First-principles data

SiCl₃CH₂CHCH₂ adsorbate on NiSi₂(111), Si-terminated / rev-vdW-DF2 (remark: this method missed its lab check on binding energies) / Gibbs free energy change on adsorption (harmonic) at 200 °C and 10 Pa: 0.34 eV / Gibbs free energy change on adsorption (harmonic) at 300 °C and 10 Pa: 0.65 eV / Gibbs free energy change on adsorption (harmonic) at 400 °C and 10 Pa: 0.95 eV
AlH₂(acac)* on Rh(111), acac: acetylacetonate / rev-vdW-DF2 (remark: this method missed its lab check on binding energies; some starts fell apart, so it may be short-lived) / Gibbs free energy change on adsorption (harmonic) at 200 °C and 10 Pa: -1.18 eV / Gibbs free energy change on adsorption (harmonic) at 300 °C and 10 Pa: -0.87 eV / Gibbs free energy change on adsorption (harmonic) at 400 °C and 10 Pa: -0.57 eV
SiI4 adsorbed on Si-terminated TaSi2(10-12) / r2SCAN+rVV10//rev-vdW-DF2 (remark: the same calculation in rev-vdW-DF2 missed its lab check on binding energies; some starts fell apart, so it may be short-lived) / Gibbs free energy change on adsorption (harmonic) at 200 °C and 10 Pa: 0.56 eV / Gibbs free energy change on adsorption (harmonic) at 300 °C and 10 Pa: 0.82 eV / Gibbs free energy change on adsorption (harmonic) at 400 °C and 10 Pa: 1.08 eV
adsorbate cyclo[CH(SiI₃)CHCHCHCH] on a CoSi(100) slab with Co and Si both in the terminating layer / rev-vdW-DF2 (remark: this method missed its lab check on binding energies) / Gibbs free energy change on adsorption (harmonic) at 200 °C and 10 Pa: -0.78 eV / Gibbs free energy change on adsorption (harmonic) at 300 °C and 10 Pa: -0.46 eV / Gibbs free energy change on adsorption (harmonic) at 400 °C and 10 Pa: -0.15 eV